Relaxed structures from a DFT study of interstitial H near the interface of HfO2/SiO2 on Si(001)

They can include metastable forms and reference structures, such as a clean host or a free molecule. Learned potentials proposed many of the starting structures, and made any amorphous part.

A periodic cell (H9Hf66O260Si244, charge -1), relaxed in HSE06:
579
Lattice="10.8885 10.8885 0 -10.8885 10.8885 0 1.0762 -0.3654 37.9438" pbc="T T T"
O -2.564 8.097 0.225
O -8.067 13.58 0.213
O 2.855 13.601 0.159
Si -6.853 14.655 0.247
O -2.557 18.975 0.231
Si -1.418 9.245 0.267
Si 4.039 14.717 0.288
Si -1.428 20.144 0.271
Si 1.57 1.657 0.377
Si 2.023 7.039 0.366
Si -6.78 9.371 0.438
Si 4.121 9.377 0.434
Si 1.598 12.6 0.417
Si 2.006 17.928 0.377
Si -3.69 6.961 0.497
Si 7.514 12.698 0.544
Si -3.681 17.841 0.506
Si -1.694 3.571 0.586
Si -3.326 12.646 0.595
Si -1.689 14.447 0.636
Si 0.257 8.126 1.542
Si 0.248 19.026 1.55
Si -8.066 10.918 1.624
Si 2.836 10.928 1.621
Si -5.205 13.614 1.635
Si 3.05 5.419 1.672
Si -2.377 10.871 1.748
Si 8.469 10.903 1.694
Si 5.681 13.654 1.66
Si 3.032 16.332 1.714
Si 0.104 2.728 1.823
Si -2.574 5.366 1.787
Si -5.247 8.18 1.756
Si 5.641 8.174 1.754
Si -2.574 16.253 1.809
Si 0.117 13.63 1.869
Si 1.567 4.13 3.027
Si -1.096 6.772 2.985
Si -9.356 9.514 3.003
Si 1.536 9.514 2.994
Si 7.038 9.562 3.039
Si -6.609 12.232 2.97
Si 4.279 12.254 2.976
Si -1.096 17.667 2.994
Si -6.544 6.785 3.125
Si 4.341 6.765 3.106
Si -3.847 9.549 3.06
Si -3.965 14.957 3.141
Si 1.573 15.031 3.07
Si -1.112 1.283 3.173
Si -3.958 4.097 3.152
Si -1.083 12.16 3.209
Si -2.539 2.693 4.427
Si 0.227 5.46 4.414
Si -2.472 8.141 4.368
Si -7.976 8.171 4.386
Si 2.919 8.163 4.371
Si -5.254 10.895 4.385
Si 5.633 10.899 4.379
Si -7.955 13.609 4.353
Si -2.535 13.575 4.432
Si 2.939 13.613 4.378
Si 0.218 16.361 4.436
Si -2.479 19.042 4.361
Si -5.241 5.452 4.531
Si -10.639 10.825 4.479
Si 0.276 10.813 4.502
Si -5.242 16.327 4.517
Si 4.289 9.521 5.747
Si -1.148 4.075 5.755
Si 4.252 4.06 5.786
Si -3.825 6.818 5.798
Si 1.57 6.822 5.762
Si -6.6 9.524 5.757
Si -1.144 9.477 5.791
Si -9.28 12.246 5.766
Si -3.903 12.233 5.775
Si 1.619 12.244 5.786
Si 6.984 12.238 5.771
Si -1.153 14.963 5.764
Si 4.259 14.956 5.799
Si -3.83 17.703 5.783
Si 1.571 17.715 5.777
Si -1.15 20.373 5.785
Si 0.218 2.712 7.115
Si 2.914 5.454 7.119
Si -5.222 8.174 7.13
Si 5.666 8.171 7.122
Si -7.937 10.893 7.145
Si -2.519 10.868 7.105
Si 8.365 10.871 7.103
Si -5.25 13.603 7.127
Si 0.218 13.601 7.122
Si 5.642 13.602 7.133
Si 2.914 16.345 7.13
Si -2.488 5.43 7.151
Si 0.214 8.136 7.154
Si 2.962 10.886 7.152
Si -2.494 16.323 7.15
Si 0.208 19.034 7.155
Si -1.168 1.349 8.46
Si -3.883 4.067 8.486
Si 1.563 4.1 8.475
Si -6.59 6.795 8.482
Si -1.14 6.79 8.525
Si 4.297 6.794 8.475
Si -9.315 9.517 8.485
Si -3.857 9.532 8.492
Si 1.576 9.512 8.485
Si 7.029 9.531 8.487
Si -1.168 12.235 8.464
Si -6.574 12.253 8.509
Si 4.32 12.251 8.515
Si -3.888 14.957 8.483
Si 1.563 14.988 8.481
Si -1.144 17.682 8.524
Si 2.955 2.772 9.823
Si -5.236 5.432 9.849
Si 5.65 5.433 9.847
Si -7.933 8.17 9.845
Si 2.957 8.166 9.845
Si 0.173 10.853 9.815
Si 11.06 10.856 9.815
Si -2.538 13.583 9.84
Si 8.353 13.582 9.842
Si 2.956 13.657 9.826
Si 0.214 5.427 9.873
Si -2.518 8.162 9.866
Si 8.368 8.164 9.865
Si -5.192 10.9 9.856
Si 5.699 10.897 9.858
Si 0.212 16.318 9.873
Si 1.564 1.367 11.058
Si 1.564 12.253 11.06
Si -1.2 4.072 11.183
Si -3.898 6.804 11.206
Si 1.589 6.808 11.204
Si 6.988 6.804 11.205
Si -6.531 9.524 11.185
Si 4.358 9.521 11.185
Si 9.708 9.527 11.249
Si -1.202 14.961 11.181
Si 1.588 17.698 11.203
Si 4.317 4.094 11.257
Si -1.179 9.526 11.25
Si -3.86 12.236 11.272
Si 7.031 12.234 11.274
Si 4.319 14.981 11.258
Si 0.176 2.642 12.418
Si -7.918 10.964 12.388
Si 2.971 10.961 12.389
Si 0.176 13.531 12.416
Si -2.548 5.452 12.559
Si 2.969 5.507 12.593
Si -5.204 8.171 12.618
Si 0.224 8.162 12.563
Si 5.684 8.169 12.62
Si -5.21 13.609 12.643
Si 5.68 13.607 12.644
Si -2.549 16.341 12.557
Si 2.968 16.396 12.591
Si 0.223 19.052 12.563
Si -2.555 10.839 12.681
Si 8.334 10.838 12.684
Si 1.532 4.034 13.69
Si -9.219 9.596 13.729
Si 1.669 9.594 13.73
Si 1.532 14.922 13.688
Si -1.157 6.807 13.913
Si -6.609 12.196 13.915
Si -1.101 12.201 13.91
Si 4.28 12.194 13.915
Si 9.787 12.202 13.912
Si -1.157 17.696 13.912
Si -6.635 6.916 14.035
Si 4.254 6.915 14.037
Si -3.876 15.004 14.008
Si 7.013 15.003 14.01
Si -3.881 9.469 14.135
Si 7.007 9.468 14.136
Si 0.046 5.171 15.048
Si 0.045 16.059 15.046
Si 0.564 0.178 15.146
Si 2.621 2.514 15.053
Si 0.564 11.066 15.146
Si 2.622 13.402 15.052
Si -2.164 2.959 15.171
Si -7.607 8.773 15.204
Si 3.281 8.772 15.207
Si -5.787 10.396 15.213
Si 5.101 10.395 15.215
Si -2.164 13.848 15.168
Si -5.033 5.763 15.301
Si 5.856 5.761 15.3
Si -2.643 7.838 15.451
Si 8.245 7.837 15.451
O 1.565 1.388 15.584
O -1.048 4.075 15.645
O 1.564 12.277 15.582
O -1.048 14.963 15.644
O -3.822 6.757 15.752
O 7.067 6.755 15.752
H 0.829 5.793 16.136
H 0.829 16.681 16.135
O 3.037 3.33 16.393
O 3.039 14.216 16.393
O 0.324 10.25 16.549
O -2.718 13.083 16.501
O 8.172 13.083 16.503
O 0.322 21.136 16.547
H -5.506 10.821 16.614
H 5.383 10.821 16.615
O 5.124 5.4 16.708
O 2.503 8.664 16.678
O 5.121 16.294 16.709
O 2.504 19.553 16.676
O -1.973 8.099 16.935
O -1.972 18.986 16.935
Si 1.296 9.372 17.525
Si 1.296 20.259 17.523
Si 2.58 3.393 17.942
Si 2.58 14.28 17.942
O -4.418 14.435 17.889
O 6.472 14.441 17.884
O -0.849 5.933 17.984
Si -3.028 13.612 17.997
Si 7.859 13.617 17.998
O -0.849 16.819 17.983
O 1.064 4.001 18.074
Si 5.314 4.648 18.116
O 1.064 14.887 18.071
Si 5.312 15.54 18.115
Si -1.095 7.521 18.184
O 0.344 8.258 18.206
Si -1.093 18.407 18.183
O 0.346 19.143 18.203
O -1.67 3.496 18.474
O -1.67 14.381 18.474
O 3.823 4.214 18.613
Si -0.392 4.514 18.641
O -8.232 12.801 18.555
O 2.657 12.8 18.558
O 3.823 15.102 18.612
Si -0.392 15.399 18.639
O -8.923 10.275 18.683
O 1.968 10.274 18.686
O -3.425 12.399 18.96
O 7.459 12.408 18.964
O -4.951 5.572 19.289
O 5.941 5.571 19.287
Si -8.832 11.664 19.516
Si 2.058 11.663 19.519
O -1.865 7.773 19.616
O -1.861 18.66 19.615
O 0.553 1.279 19.884
O 0.552 12.164 19.884
O -4.236 10.095 19.979
O 6.657 10.099 19.976
O -0.187 4.751 20.211
O -0.184 15.636 20.209
Si -3.365 11.451 20.253
Si 7.525 11.455 20.254
O 9.119 11.167 20.445
O -1.772 11.163 20.452
Si -4.517 5.21 20.81
Si -4.514 16.096 20.808
O -7.965 11.504 20.861
O 2.923 11.506 20.866
Si -0.507 1.053 21.056
O -3.078 4.553 21.09
Si -0.506 11.938 21.057
O -3.074 15.441 21.089
Si -1.697 8.012 21.216
Si -1.691 18.899 21.215
Hf -4.908 8.824 21.312
Hf 5.99 8.823 21.305
O -5.622 15.077 21.441
O 5.263 15.081 21.445
O -4.522 6.686 21.498
O 6.37 6.685 21.495
O -0.534 8.966 21.609
O -3.828 12.12 21.637
O 7.066 12.12 21.64
O -0.532 19.858 21.609
O 3.241 5.792 21.669
O 3.234 16.681 21.68
Hf -1.185 4.489 21.831
Hf -1.182 15.376 21.829
O -0.862 2.438 21.892
O -6.756 8.258 21.853
O 4.143 8.259 21.865
O -0.859 13.325 21.893
O -3.041 8.583 22.032
O 7.852 8.581 22.03
O -1.584 6.598 22.059
O -1.578 17.486 22.059
O 2.843 3.179 22.172
Si 3.875 4.402 22.199
O 1.552 7.734 22.152
O 2.843 14.069 22.182
Si 3.874 15.293 22.207
O 1.543 18.619 22.167
O 0.145 0.305 22.336
O 0.148 11.191 22.337
Si 3.013 7.222 22.371
Si 3.008 18.114 22.377
O -5.498 10.294 22.584
O 5.408 10.289 22.582
Hf -7.758 11.955 22.776
Hf 3.131 11.955 22.783
Hf 0.692 9.261 23.131
Hf 0.688 20.156 23.137
O 0.379 4.833 23.15
O 0.381 15.72 23.152
Hf -3.317 6.671 23.326
O -8.303 9.991 23.285
O 2.589 9.988 23.283
Hf -3.314 17.556 23.323
Hf -4.32 11.767 23.529
Hf 6.573 11.768 23.533
O -6.009 12.855 23.575
O 4.886 12.859 23.575
O 1.577 1.848 23.719
O 1.578 12.736 23.724
O -4.426 5.049 23.832
O -4.424 15.934 23.82
O 3.829 4.636 23.851
O -2.043 4.897 23.943
O 3.829 15.527 23.859
O -2.04 15.787 23.942
Hf -0.46 1.575 23.954
O 3.348 7.246 24.042
O -5.018 7.65 24.034
O 5.876 7.644 24.034
Hf -0.458 12.461 23.955
O -2.488 12.903 23.999
O 8.398 12.907 24.003
O 3.346 18.146 24.048
Hf -6.459 9.241 24.149
Hf 4.439 9.229 24.135
Hf 1.833 3.858 24.182
Hf 1.833 14.748 24.186
Hf -0.474 6.064 24.736
O 0.568 7.856 24.661
O -0.26 10.638 24.731
O 10.631 10.643 24.734
Hf -0.47 16.955 24.733
O 0.564 18.755 24.674
O -2.172 7.471 24.783
O -2.166 18.36 24.781
O -4.668 10.186 24.893
O 6.217 10.189 24.901
Hf 5.037 5.949 24.99
Hf -3.399 14.528 25.013
Hf 7.489 14.532 25.023
Hf 5.034 16.847 24.995
O -7.178 11.243 25.076
O 3.712 11.248 25.061
O 0.107 3.092 25.257
O 0.11 13.98 25.264
O 1.366 5.513 25.459
O -4.321 12.6 25.522
O 6.569 12.601 25.531
O 1.37 16.408 25.456
Hf -6.362 13.104 25.711
Hf 4.532 13.111 25.711
O 2.706 3.036 25.892
O 2.707 13.923 25.897
O -5.31 14.926 25.918
O 5.573 14.931 25.93
Hf 2.156 7.338 26.016
O -7.188 8.809 26.045
O 3.709 8.802 26.029
Hf 2.148 18.24 26.023
O -4.209 6.313 26.335
O 6.691 6.303 26.325
O 3.751 6.046 26.509
O -2.286 9.789 26.528
O 8.605 9.797 26.523
O 3.746 16.949 26.511
O -1.12 6.029 26.605
O -1.107 16.916 26.605
Hf -2.593 7.609 26.793
Hf 8.298 7.613 26.786
Hf -0.364 10.45 26.787
Hf 10.523 10.465 26.796
Hf -4.066 10.679 26.757
Hf 6.825 10.677 26.765
O 1.453 11.685 26.844
O 1.453 0.802 26.854
O -2.919 3.796 26.916
O 1.282 9.143 26.867
Hf -7.876 10.5 26.949
Hf 3.016 10.499 26.913
O -2.908 14.676 26.905
O 1.28 20.044 26.892
O -0.975 1.489 27.044
O -0.963 12.367 27.048
Hf 0.925 2.738 27.172
Hf 0.936 13.625 27.173
O -6.193 11.814 27.346
O 4.684 11.821 27.347
O -4.412 8.879 27.581
O 6.504 8.856 27.567
Hf -4.386 4.963 27.91
Hf -4.38 15.839 27.895
O -0.915 7.959 28.023
O -0.919 18.848 28.024
O 1.953 6.925 28.068
O 1.944 17.832 28.076
O -0.513 3.951 28.186
O -3.631 12.063 28.177
O 7.252 12.065 28.188
O -0.508 14.832 28.2
O 2.231 3.804 28.324
O 2.233 14.721 28.32
Hf -2.021 13.417 28.381
Hf 8.865 13.426 28.395
Hf 3.382 5.475 28.504
O -2.876 6.219 28.545
O -5.98 14.612 28.45
O 4.898 14.615 28.475
Hf 3.377 16.4 28.502
O -2.87 17.098 28.544
Hf -0.945 5.883 28.763
O 5.213 6.425 28.849
Hf -0.939 16.774 28.752
O -5.686 6.459 28.86
O -8.117 9.783 28.919
O 2.777 9.75 28.868
O -0.253 10.347 28.855
O 10.605 10.357 28.864
Hf 0.841 8.526 28.971
Hf 0.821 19.434 28.991
Hf -5.3 12.802 29.2
Hf 5.589 12.812 29.21
O 0.878 1.902 29.331
O 0.939 12.789 29.334
Hf -5.158 8.408 29.412
Hf 5.759 8.363 29.395
O -3.592 14.383 29.41
O 7.285 14.394 29.411
O 5.401 10.514 29.657
O -5.489 10.568 29.679
O 3.723 12.428 29.897
O -7.184 12.464 29.859
O 0.183 6.957 30.106
O 0.17 17.843 30.109
Hf 2.304 2.985 30.216
Hf 2.36 13.901 30.202
O -1.608 12.781 30.257
O 9.254 12.804 30.275
O 2.881 5.097 30.384
O 7.362 8.229 30.386
O -3.535 8.277 30.37
O 2.902 16.025 30.382
Hf 3.605 10.393 30.529
Hf -7.279 10.468 30.587
Hf 0.025 11.395 30.554
Hf 10.859 11.399 30.588
O -1.368 4.712 30.704
O -1.361 15.555 30.763
O 4.399 8.503 30.893
O 0.923 9.37 30.869
O 0.841 20.269 30.889
O -6.48 8.586 30.952
O -5.031 13.395 31.232
O 5.824 13.43 31.238
Hf -2.967 14.133 31.41
Hf 7.905 14.167 31.426
O 1.894 0.883 31.559
O 1.939 11.751 31.6
O 1.06 14.606 31.646
O 1 3.702 31.676
Si -3.191 8.431 31.94
Si -0.369 4.53 31.957
Si 7.69 8.399 31.957
Si -0.307 15.408 31.967
O 3.486 3.382 32.097
O -3.875 4.957 32.095
Hf 0.258 7.883 32.134
O 3.496 14.302 32.08
O -3.825 15.799 32.119
O 2.381 7.207 32.247
O -1.732 7.854 32.168
O -0.979 10.956 32.216
O -1.742 18.719 32.208
Hf 0.245 18.777 32.152
O 9.826 10.974 32.253
O 2.372 18.141 32.255
O 7.427 9.932 32.36
O -3.412 9.969 32.358
Hf 2.47 5.178 32.469
Si -6.077 13.448 32.493
Si 4.813 13.502 32.519
Hf 2.522 16.115 32.466
O 0.312 5.832 32.612
O -3.021 12.588 32.636
O 7.752 12.573 32.571
O 0.349 16.724 32.614
O -4.407 7.624 32.741
O 3.199 9.847 32.699
O -6.673 11.931 32.658
O 6.486 7.574 32.761
O -7.827 9.87 32.762
Si -2.416 11.129 32.916
Si 8.369 11.14 32.922
O 4.234 12.017 32.863
O 4.678 16.898 32.946
O -1.297 3.654 32.995
O 4.717 5.943 32.974
Hf 4.036 7.945 32.956
Hf -6.896 8.029 32.99
Si -8.229 11.431 33.003
Si 2.729 11.368 32.993
Si 6.362 5.931 33.119
Si -4.562 5.987 33.096
O -1.092 14.5 33.091
O 0.265 8.708 33.935
O -5.43 14.046 33.85
O 5.421 14.18 33.868
O 0.261 19.605 33.948
O 1.844 1.043 34.236
O 1.911 11.678 34.313
O 2.416 5.242 34.411
O 2.417 16.124 34.423
O -3.796 5.91 34.529
O -2.401 10.922 34.536
O 8.229 11.006 34.547
O -3.719 16.73 34.532
Si -1.119 3.408 34.698
Si -0.863 14.352 34.745
O 3.38 7.653 34.809
O 3.377 18.537 34.843
O 0.226 2.668 35.047
O 0.656 13.809 35.094
O -1.371 4.921 35.236
O 8.405 13.552 35.161
O -1.675 7.479 35.261
O -1.99 13.372 35.294
O 3.454 13.446 35.342
O -1.264 15.808 35.303
O -1.659 18.354 35.269
Si 2.415 6.484 35.436
Si -0.174 8.133 35.368
O -7.121 12.817 35.374
Si -5.663 13.429 35.373
Si 5.076 13.654 35.388
Si -0.164 19.027 35.38
Si -2.475 6.081 35.473
Si 7.692 12.158 35.543
O -4.472 12.323 35.5
O 6.054 12.351 35.543
Si 1.948 12.84 35.455
Si -2.422 16.945 35.493
Si 2.416 17.363 35.453
Si 1.998 2.078 35.556
Si -2.884 12.054 35.575
O 0.904 6.987 35.733
O 0.907 17.875 35.745
H 2.136 3.451 36.031
O -0.102 9.208 36.618
O -5.405 14.505 36.596
O 5.439 14.649 36.63
O -0.112 20.098 36.624
O 1.859 1.093 36.904
O 2.867 5.928 36.891
O 1.867 12.133 36.913
O 2.845 16.789 36.913
O -3.071 6.022 36.986
O 8.128 11.741 37.033
O -3.035 16.873 36.995
O -2.548 11.599 37.077
H -0.158 3.635 37.196
H -5.051 9.582 37.177
H 5.85 9.588 37.172
H -0.132 14.497 37.248
O -6.775 7.865 37.905
O 4.111 7.887 37.905
